Simulation summary

Within MACE-MPA-0 (machine-learned potential), a neutral Te vacancy (V_{Te}) (3-fold site) in a sheet of Sb2SSeTe (20-atom supercell, referenced to the pure elements) is found to have a formation energy of 0.93 eV.
A neutral C vacancy (V_{C}) (site 2 of 4) in TaSi3C4 [P3m1] (32-atom supercell, referenced to the pure elements) was studied in LDA (remark: doubtful: it includes the strain energy of another functional's geometry), where its formation energy equals 2.33 eV.
Within r2SCAN, neutral antisite Te on the In sublattice (Te_{In}) (site 1 of 3) in InGaTe2 [Pm] (24-atom supercell, referenced to the pure elements) (remark: doubtful: it includes the strain energy of another functional's geometry) is found to have a formation energy of 1.23 eV.
Within PBE, neutral antisite Si on the Ti sublattice (Si_{Ti}) in Ti2CoNiSi8 [Cmmm] (24-atom supercell, referenced to the pure elements) is found to have a formation energy of 3.54 eV.
A neutral Si vacancy (Vac_{Si}) in VSi2 [P3112] (27-atom supercell, Si-rich conditions) was studied in PET-OMat-S (machine-learned potential), where its formation energy equals 2.11 eV.
A neutral S-on-W antisite in WMoS2Se2 [P3m1] (24-atom cell, from the pure elements) was studied in PBE (remark: doubtful: it includes the strain energy of another functional's geometry), where its formation energy equals 5.98 eV.
Within PET-OMat-S (machine-learned potential), a neutral Na vacancy (V_{Na}) in Na2Cu2TeO6 [C2/m] (33-atom supercell, referenced to the pure elements) is found to have a formation energy of 3.14 eV.
A neutral N self-interstitial (N_{i}) in Zr2CN [Pmmm] (+3% biaxial strain in the (100) plane (cubic {110}), 32-atom supercell, referenced to the pure elements) was studied in r2SCAN+SOC (remark: doubtful: it includes the strain energy of another functional's geometry), where its formation energy equals 2.07 eV.
A neutral Sc self-interstitial (Sc_{i}) in ScInSi2O7 [C2] (33-atom supercell, referenced to the pure elements) was studied in PBEsol (remark: doubtful: it includes the strain energy of another functional's geometry), where its formation energy equals 0.87 eV.
Neutral antisite Nb on the Y sublattice (Nb_{Y}) in YNbMo4 [F-43m] (24-atom supercell, referenced to the pure elements) was studied in PBE (remark: doubtful: it includes the strain energy of another functional's geometry), where its formation energy equals -0.12 eV.
Within MACE-MPA-0+D3(BJ) (machine-learned potential), neutral antisite P on the Al sublattice (P_{Al}) (site 2 of 5) in Al5P4As [R3m] (70-atom supercell, referenced to the pure elements) is found to have a formation energy of 1.96 eV.
A neutral Nb vacancy (next to 6 P) in NbPBr [P-6m2] (under -0.75% of biaxial strain in the (0001) plane, 24-atom cell, from the pure elements) was studied in PET-OMAD-S (machine-learned potential) (remark: doubtful: it includes the strain energy of another functional's geometry), where its formation energy equals 2.63 eV.
Within MACE-MPA-0 (machine-learned potential), a neutral Hf vacancy (V_{Hf}) in HfTiO4 [P21212] (24-atom supercell, referenced to the pure elements) is found to have a formation energy of 16.09 eV.
A neutral Te vacancy (site 1 of 6) in Sb4Se3Te3 [Pm] (40-atom cell, from the pure elements) was studied in PBE+D3(BJ), where its formation energy equals 1.39 eV.
Within PBEsol, a neutral Zn vacancy in BaZn2P2 [I4/mmm] (25-atom cell, from the pure elements) is found to have a formation energy of 1.74 eV.
Within PBEsol, neutral antisite Hf on the Zr sublattice (Hf_{Zr}) in Hf2ZrCN2 [P3m1] (24-atom supercell, referenced to the pure elements) is found to have a formation energy of -0.09 eV.
A neutral S vacancy (V_{S}) (next to 3 Sn) in TiSn2S4Se2 [P-3m1] (36-atom supercell, referenced to the pure elements) was studied in PBE+D3(BJ), where its formation energy equals 1.98 eV.
A neutral Ni vacancy (V_{Ni}) in δ-Al3Ni2 (30-atom supercell, Ni-rich conditions) was studied in PBE, where its formation energy equals 2.01 eV.
A neutral N vacancy (V_{N}) (site 3 of 3) in Hf3Zr2N5 [Immm] (30-atom supercell, referenced to the pure elements) was studied in MACE-MPA-0 (machine-learned potential), where its formation energy equals 2.94 eV.
Within LDA, a neutral Si-on-Ge antisite (site 2 of 9) in Ge9Si [Cm] (30-atom cell, Si-rich) (remark: doubtful) is found to have a formation energy of 0.05 eV.
A neutral Sb-on-In antisite (site 1 of 2) in In2GaSb3 [P3m1] (under +2% of biaxial strain in the (0001) plane ({111} on the underlying cubic axes), 24-atom cell, from the pure elements) was studied in PET-OMAD-S (machine-learned potential), where its formation energy equals 0.91 eV.
Within r2SCAN, a neutral Zr vacancy (V_{Zr}) (8-fold site) in Zr3GeO8 [I-42m] (24-atom supercell, referenced to the pure elements) (remark: doubtful: it includes the strain energy of another functional's geometry) is found to have a formation energy of 18.23 eV.
A neutral Al self-interstitial (Al_{i}) in Al2GaP3 [P3m1] (24-atom supercell, referenced to the pure elements) was studied in rSCAN (remark: doubtful: it includes the strain energy of another functional's geometry), where its formation energy equals 3.92 eV.
Within SevenNet-0 (machine-learned potential), a neutral Al vacancy (V_{Al}) in YScAlN3 [P3m1] (24-atom supercell, referenced to the pure elements) is found to have a formation energy of 7.10 eV.
Within LDA, neutral antisite Cr on the vanadium sublattice (Cr_{V}) in CrVS4 [P-6m2] (24-atom supercell, referenced to the pure elements) (remark: doubtful: it includes the strain energy of another functional's geometry) is found to have a formation energy of 0.55 eV.
Within r2SCAN, a neutral Y vacancy (site 2 of 3) in monoclinic Y2O3 [C2/m] (30-atom cell, O-rich) (remark: doubtful: it includes the strain energy of another functional's geometry) is found to have a formation energy of 4.19 eV.
Neutral antisite Ga on the Al sublattice (Ga_{Al}) in Ga2AlN3 [I-4m2] (30-atom supercell, referenced to the pure elements) was studied in PBEsol, where its formation energy equals 1.75 eV.
Neutral antisite As on the Sb sublattice (As_{Sb}) in GaInAsSb [Pmm2] (32-atom supercell, referenced to the pure elements) was studied in PBEsol, where its formation energy equals -0.34 eV.
A neutral Y self-interstitial (Y_{i}) in YB6 [Pm-3m] (28-atom supercell, Y-rich conditions) was studied in r2SCAN (remark: doubtful), where its formation energy equals 5.02 eV.
Within SCAN, a neutral Ge vacancy (site 2 of 2) in hexagonal FeGe [P6/mmm] (36-atom cell, Ge-rich) (remark: doubtful: it includes the strain energy of another functional's geometry) is found to have a formation energy of 1.87 eV.
A neutral Y vacancy (V_{Y}) in Sc4YN5 [C2/m] (50-atom supercell, referenced to the pure elements) was studied in optB88-vdW (remark: doubtful: it includes the strain energy of another functional's geometry), where its formation energy equals 8.50 eV.
Within PBEsol, a neutral Bi vacancy in Ge2BiSbTe5 [Cm] (36-atom cell, from the pure elements) is found to have a formation energy of 1.29 eV.